DFT results

W(110) with no preadsorbed species, band of the C-H stretch of CH bonded to two C and Ru (5 modes per cell) at the reacting site after the step RuCp2 → Ru(C5H5)* + C5H5*, 1.1 nm² surface cell by DFT (PBEsol) (remark: the product may have lower forms) -> mean bond distance of the stretching bonds 1.091 Å
clean AlN(10-10) slab, band of the C-H stretch of CH3 bonded to N (the highest in wavenumber of 6 such; one mode per cell) at the reacting site after the step Hf(NMe2)4 → Hf(NMe2)3* + NMe2*, 0.9 nm² surface cell by r2SCAN+rVV10 (remark: the product may have lower forms) -> mean bond distance of the stretching bonds 1.082 Å, longitudinal interatomic force constant (Cartesian IFC) of the bond 32.0 eV/Å²
hydroxylated α-cristobalite SiO2(101) (single silanols, 4.9 OH/nm²), band of the Hf-Cl stretch of Cl bonded to Hf (the lower in wavenumber of 2 such; one mode per cell) at the reacting site after the step Si-O-H* + HfCl4 → Si-O-HfCl3* + HCl (earlier: SiCl4 binds at O-H and loses Cl as HCl, then H2O replaces the grafted group's Cl with OH, releasing HCl (three times)), 1.6 nm² surface cell by DFT (PBEsol) (remark: the product may have lower forms) -> mean bond distance of the stretching bonds 2.392 Å
hydroxylated monoclinic HfO2(-111) with terminal and bridging OH densities of 2.3 and 2.3 nm⁻² respectively, band of the Hf-O stretch of O bonded to three Hf and Mo (mixed with the Hf-O stretch of O bonded to Hf and Mo; Mo-O stretch of O bonded to three Hf and Mo; one mode per cell) at the reacting site before the step O-H* + O-MoO2Cl* → (O)2MoO2* + HCl (earlier: MoO2Cl2 binds at O-H and loses Cl as HCl), 1.3 nm² surface cell by rev-vdW-DF2 (remark: other bonds also changed, which the equation doesn't show) -> mean bond distance of the stretching bonds 2.169 Å
hydroxylated α-Al2O3(0001) (15.3 bridging OH/nm²), band of the C-C stretch of CH3 bonded to C (one mode per cell) at the reacting site after the step O-SiMe3* + ZnEt2 → O-ZnEt* + SiMe3Et (earlier: SiMe3(NMe2) binds at O-H and loses NMe2 as HNMe2), 1.4 nm² surface cell by r2SCAN+rVV10 (remark: the product may have lower forms) -> mean bond distance of the stretching bonds 1.533 Å, longitudinal interatomic force constant (Cartesian IFC) of the bond 17.6 eV/Å², contrib. of named motion to band 79 %
amorphous InGaZnO4 with 6.9 OH per nm², band of the Ga-O stretch of OH bonded to Ga (the lower in wavenumber of 2 such; one mode per cell) at the reacting site before the step O-H* + O-AlMe2* → (O)2AlMe* + CH4 (earlier: AlMe3 monomer binds at O-H and loses Me as CH4), 1.2 nm² cell by rev-vdW-DF2 (remark: one small patch, and a learned potential made the glass) -> mean bond distance of the stretching bonds 1.841 Å
bare Mo(110), band of the antisymmetric Mo-O stretch of OH bonded to three Mo (one mode per cell) at the reacting site after the step H2O → OH* + H* (H2O dissociates at a bond to H), 1.1 nm² cell by r2SCAN+rVV10 (remark: the product may have lower forms) -> mean bond distance of the stretching bonds 2.197 Å, longitudinal interatomic force constant (Cartesian IFC) of the bond 5.4 eV/Å²
Ru(0001) with no preadsorbed species, band of the symmetric Ru-Al stretch of Al bonded to three Ru (one mode per cell) at the reacting site after the step AlMe2* → AlMe* + Me* (earlier: AlMe3 monomer dissociates at its bond to Me), 1.0 nm² surface cell by DFT (PBEsol) (remark: one Me had left the Al atom beforehand, which the equation doesn't show; the product may have lower forms) -> mean bond distance of the stretching bonds 2.467 Å
otherwise H-covered Si(001)-2×1, band of the antisymmetric Ge-H stretch of GeH3 bonded to Si (2 modes per cell) at the reacting site after the step Ge2H6(g) → GeH3* + GeH3* (at the two atoms of one dimer (bare Si and bare Sn)), 2.4 nm² cell by r2SCAN+rVV10 (remark: the product may have lower forms) -> mean bond distance of the stretching bonds 1.531 Å, longitudinal interatomic force constant (Cartesian IFC) of the bond 15.6 eV/Å²
(0001)-oriented β-Si3N4 with 6.0 NH2 and 6.0 NH surface species per nm², band of the symmetric N-H stretch of weakly hydrogen-bonded NH2 bonded to Hf and Si (the lower in wavenumber of 2 such; one mode per cell) at the reacting site after the step N-HfCl2(NH2)* + NH3 → N-HfCl(NH2)2* + HCl (earlier: HfCl4 binds at N-H and loses Cl as HCl, then NH3 replaces the grafted group's Cl with NH2, releasing HCl), 1.5 nm² surface cell by DFT (PBEsol) (remark: the product may have lower forms) -> mean bond distance of the stretching bonds 1.033 Å
bare Ir(111), band of the Ir-H stretch of IrH bonded to 9 Ir and Si (one mode per cell) at the reacting site after the step SiH2Cl* → SiH2* + Cl* (earlier: SiH2Cl2 dissociates at its bond to Cl), 1.0 nm² cell by DFT (PBEsol) (remark: one H had left the Si atom beforehand, which the equation doesn't show; the product may have lower forms) -> mean bond distance of the stretching bonds 1.610 Å
Al(111) with no preadsorbed species, band of the Al-Mo stretch of Mo bonded to four Al, two Cl and O (mixed with the motion of the slab's own bonds; one mode per cell) at the reacting site after the step MoO2Cl2 → MoOCl2* + O*, 1.1 nm² surface cell by DFT (PBEsol) (remark: the product may have lower forms) -> mean bond distance of the stretching bonds 2.599 Å